First-principles data

CuTaO3 (C2/m), temperature: 300, mass of: Cu, mass: 300.0
functional: Boltzmann equation in r2SCAN+U, with Cu's mass set to 300
mean lattice thermal conductivity at 300 K by the Boltzmann equation in r2SCAN+U, with one element's mass changed: 2.55 W/(m K)
lattice thermal conductivity in its best direction at 300 K by the Boltzmann equation in r2SCAN+U, with one element's mass changed: 4.17 W/(m K)
lattice thermal conductivity in its worst direction at 300 K by the Boltzmann equation in r2SCAN+U, with one element's mass changed: 1.65 W/(m K)
ratio of the best direction's lattice thermal conductivity to the worst's at 300 K by the Boltzmann equation in r2SCAN+U, with one element's mass changed: 2.53
mean lattice thermal conductivity with one isotope of each element at 300 K by the Boltzmann equation in r2SCAN+U, with one element's mass changed: 2.57 W/(m K)
mean width of the phonons, as a share of their frequency, at 300 K by the Boltzmann equation in r2SCAN+U, with one element's mass changed: 3.93 %

NiPdO2 (Pmmm), temperature: 300, mass of: O, mass: 32.0
functional: Boltzmann equation in r2SCAN+U, with O's mass set to 32
remark: without scattering by electrons
mean lattice thermal conductivity at 300 K by the Boltzmann equation in r2SCAN+U, with one element's mass changed: 66.76 W/(m K)
lattice thermal conductivity in its best direction at 300 K by the Boltzmann equation in r2SCAN+U, with one element's mass changed: 82.35 W/(m K)
lattice thermal conductivity in its worst direction at 300 K by the Boltzmann equation in r2SCAN+U, with one element's mass changed: 57.78 W/(m K)
ratio of the best direction's lattice thermal conductivity to the worst's at 300 K by the Boltzmann equation in r2SCAN+U, with one element's mass changed: 1.43
mean lattice thermal conductivity with one isotope of each element at 300 K by the Boltzmann equation in r2SCAN+U, with one element's mass changed: 71.36 W/(m K)
lattice thermal conductivity along a at 300 K by the Boltzmann equation in r2SCAN+U, with one element's mass changed: 82.35 W/(m K)

CuPtO2 (Pmna), temperature: 300, mass of: Pt, mass: 106.4
functional: Boltzmann equation in r2SCAN+U, with Pt's mass set to 106.4
remark: without scattering by spins
mean lattice thermal conductivity at 300 K by the Boltzmann equation in r2SCAN+U, with one element's mass changed: 48.92 W/(m K)
lattice thermal conductivity in its best direction at 300 K by the Boltzmann equation in r2SCAN+U, with one element's mass changed: 51.58 W/(m K)
lattice thermal conductivity in its worst direction at 300 K by the Boltzmann equation in r2SCAN+U, with one element's mass changed: 43.91 W/(m K)
ratio of the best direction's lattice thermal conductivity to the worst's at 300 K by the Boltzmann equation in r2SCAN+U, with one element's mass changed: 1.17
mean lattice thermal conductivity with one isotope of each element at 300 K by the Boltzmann equation in r2SCAN+U, with one element's mass changed: 49.98 W/(m K)
lattice thermal conductivity along a at 300 K by the Boltzmann equation in r2SCAN+U, with one element's mass changed: 51.58 W/(m K)

CsCuO (Cmcm), temperature: 300, mass of: Cs, mass: 39.1
functional: Boltzmann equation in r2SCAN+U, with Cs's mass set to 39.1
mean lattice thermal conductivity at 300 K by the Boltzmann equation in r2SCAN+U, with one element's mass changed: 1.98 W/(m K)
lattice thermal conductivity in its best direction at 300 K by the Boltzmann equation in r2SCAN+U, with one element's mass changed: 3.28 W/(m K)
lattice thermal conductivity in its worst direction at 300 K by the Boltzmann equation in r2SCAN+U, with one element's mass changed: 1.19 W/(m K)
ratio of the best direction's lattice thermal conductivity to the worst's at 300 K by the Boltzmann equation in r2SCAN+U, with one element's mass changed: 2.76
mean lattice thermal conductivity with one isotope of each element at 300 K by the Boltzmann equation in r2SCAN+U, with one element's mass changed: 1.99 W/(m K)
mean width of the phonons, as a share of their frequency, at 300 K by the Boltzmann equation in r2SCAN+U, with one element's mass changed: 4.94 %

double perovskite Ba2MnWO6 (Fm-3m), temperature: 300, mass of: O, mass: 8.0
functional: Boltzmann equation in r2SCAN+U, with O's mass set to 8
remark: without scattering by spins
mean lattice thermal conductivity at 300 K by the Boltzmann equation in r2SCAN+U, with one element's mass changed: 4.72 W/(m K)
lattice thermal conductivity in its best direction at 300 K by the Boltzmann equation in r2SCAN+U, with one element's mass changed: 4.72 W/(m K)
lattice thermal conductivity in its worst direction at 300 K by the Boltzmann equation in r2SCAN+U, with one element's mass changed: 4.72 W/(m K)
ratio of the best direction's lattice thermal conductivity to the worst's at 300 K by the Boltzmann equation in r2SCAN+U, with one element's mass changed: 1.00
mean lattice thermal conductivity with one isotope of each element at 300 K by the Boltzmann equation in r2SCAN+U, with one element's mass changed: 4.74 W/(m K)
lattice thermal conductivity along a at 300 K by the Boltzmann equation in r2SCAN+U, with one element's mass changed: 4.72 W/(m K)

MgNiO2 (I4_1/amd), temperature: 300, mass of: Mg, mass: 58.7
functional: Boltzmann equation in r2SCAN+U, with Mg's mass set to 58.7
remark: without scattering by spins
mean lattice thermal conductivity at 300 K by the Boltzmann equation in r2SCAN+U, with one element's mass changed: 38.33 W/(m K)
lattice thermal conductivity in its best direction at 300 K by the Boltzmann equation in r2SCAN+U, with one element's mass changed: 38.71 W/(m K)
lattice thermal conductivity in its worst direction at 300 K by the Boltzmann equation in r2SCAN+U, with one element's mass changed: 37.57 W/(m K)
ratio of the best direction's lattice thermal conductivity to the worst's at 300 K by the Boltzmann equation in r2SCAN+U, with one element's mass changed: 1.03
mean lattice thermal conductivity with one isotope of each element at 300 K by the Boltzmann equation in r2SCAN+U, with one element's mass changed: 39.54 W/(m K)
lattice thermal conductivity along a at 300 K by the Boltzmann equation in r2SCAN+U, with one element's mass changed: 38.71 W/(m K)

delafossite AgCoO2 (R-3m), temperature: 300, grain: 50, mass of: O, mass: 48.0
functional: Boltzmann equation in r2SCAN+U, with O's mass set to 48
mean lattice thermal conductivity at 300 K by the Boltzmann equation in r2SCAN+U, with one element's mass changed: 50.08 W/(m K)
lattice thermal conductivity in its best direction at 300 K by the Boltzmann equation in r2SCAN+U, with one element's mass changed: 60.15 W/(m K)
lattice thermal conductivity in its worst direction at 300 K by the Boltzmann equation in r2SCAN+U, with one element's mass changed: 29.93 W/(m K)
ratio of the best direction's lattice thermal conductivity to the worst's at 300 K by the Boltzmann equation in r2SCAN+U, with one element's mass changed: 2.01
mean lattice thermal conductivity with one isotope of each element at 300 K by the Boltzmann equation in r2SCAN+U, with one element's mass changed: 50.66 W/(m K)
mean width of the phonons, as a share of their frequency, at 300 K by the Boltzmann equation in r2SCAN+U, with one element's mass changed: 0.48 %

KNi2CoO6 (Cmcm), temperature: 300, mass of: Co, mass: 27.0
functional: Boltzmann equation in r2SCAN+U, with Co's mass set to 27
mean lattice thermal conductivity at 300 K by the Boltzmann equation in r2SCAN+U, with one element's mass changed: 27.26 W/(m K)
lattice thermal conductivity in its best direction at 300 K by the Boltzmann equation in r2SCAN+U, with one element's mass changed: 42.53 W/(m K)
lattice thermal conductivity in its worst direction at 300 K by the Boltzmann equation in r2SCAN+U, with one element's mass changed: 2.04 W/(m K)
ratio of the best direction's lattice thermal conductivity to the worst's at 300 K by the Boltzmann equation in r2SCAN+U, with one element's mass changed: 20.88
mean lattice thermal conductivity with one isotope of each element at 300 K by the Boltzmann equation in r2SCAN+U, with one element's mass changed: 29.18 W/(m K)
mean width of the phonons, as a share of their frequency, at 300 K by the Boltzmann equation in r2SCAN+U, with one element's mass changed: 0.66 %

NiPd(BO3)2 (R-3), temperature: 300, mass of: Pd, mass: 144.0
functional: Boltzmann equation in r2SCAN+U, with Pd's mass set to 144
remark: without scattering by spins
mean lattice thermal conductivity at 300 K by the Boltzmann equation in r2SCAN+U, with one element's mass changed: 28.50 W/(m K)
lattice thermal conductivity in its best direction at 300 K by the Boltzmann equation in r2SCAN+U, with one element's mass changed: 32.70 W/(m K)
lattice thermal conductivity in its worst direction at 300 K by the Boltzmann equation in r2SCAN+U, with one element's mass changed: 20.10 W/(m K)
ratio of the best direction's lattice thermal conductivity to the worst's at 300 K by the Boltzmann equation in r2SCAN+U, with one element's mass changed: 1.63
mean lattice thermal conductivity with one isotope of each element at 300 K by the Boltzmann equation in r2SCAN+U, with one element's mass changed: 29.97 W/(m K)
lattice thermal conductivity along a at 300 K by the Boltzmann equation in r2SCAN+U, with one element's mass changed: 32.70 W/(m K)

Zn2Mo3O8 (P6_3mc), temperature: 300, mass of: Zn, mass: 24.3
functional: Boltzmann equation in r2SCAN+U, with Zn's mass set to 24.3
mean lattice thermal conductivity at 300 K by the Boltzmann equation in r2SCAN+U, with one element's mass changed: 12.20 W/(m K)
lattice thermal conductivity in its best direction at 300 K by the Boltzmann equation in r2SCAN+U, with one element's mass changed: 14.53 W/(m K)
lattice thermal conductivity in its worst direction at 300 K by the Boltzmann equation in r2SCAN+U, with one element's mass changed: 7.54 W/(m K)
ratio of the best direction's lattice thermal conductivity to the worst's at 300 K by the Boltzmann equation in r2SCAN+U, with one element's mass changed: 1.93
mean lattice thermal conductivity with one isotope of each element at 300 K by the Boltzmann equation in r2SCAN+U, with one element's mass changed: 12.64 W/(m K)
mean width of the phonons, as a share of their frequency, at 300 K by the Boltzmann equation in r2SCAN+U, with one element's mass changed: 1.10 %

MgCo2MnO6 (R3), temperature: 300, mass of: Co, mass: 27.0
functional: Boltzmann equation in r2SCAN+U, with Co's mass set to 27
remark: without scattering by spins
mean lattice thermal conductivity at 300 K by the Boltzmann equation in r2SCAN+U, with one element's mass changed: 34.05 W/(m K)
lattice thermal conductivity in its best direction at 300 K by the Boltzmann equation in r2SCAN+U, with one element's mass changed: 38.16 W/(m K)
lattice thermal conductivity in its worst direction at 300 K by the Boltzmann equation in r2SCAN+U, with one element's mass changed: 31.99 W/(m K)
ratio of the best direction's lattice thermal conductivity to the worst's at 300 K by the Boltzmann equation in r2SCAN+U, with one element's mass changed: 1.19
mean lattice thermal conductivity with one isotope of each element at 300 K by the Boltzmann equation in r2SCAN+U, with one element's mass changed: 34.56 W/(m K)
lattice thermal conductivity along a at 300 K by the Boltzmann equation in r2SCAN+U, with one element's mass changed: 31.99 W/(m K)

3R-CuAlO2, temperature: 300, mass of: Al, mass: 175.0
functional: Boltzmann equation in r2SCAN+U, with Al's mass set to 175
mean lattice thermal conductivity at 300 K by the Boltzmann equation in r2SCAN+U, with one element's mass changed: 37.20 W/(m K)
lattice thermal conductivity in its best direction at 300 K by the Boltzmann equation in r2SCAN+U, with one element's mass changed: 45.57 W/(m K)
lattice thermal conductivity in its worst direction at 300 K by the Boltzmann equation in r2SCAN+U, with one element's mass changed: 33.01 W/(m K)
ratio of the best direction's lattice thermal conductivity to the worst's at 300 K by the Boltzmann equation in r2SCAN+U, with one element's mass changed: 1.38
mean lattice thermal conductivity with one isotope of each element at 300 K by the Boltzmann equation in r2SCAN+U, with one element's mass changed: 37.45 W/(m K)
mean width of the phonons, as a share of their frequency, at 300 K by the Boltzmann equation in r2SCAN+U, with one element's mass changed: 1.25 %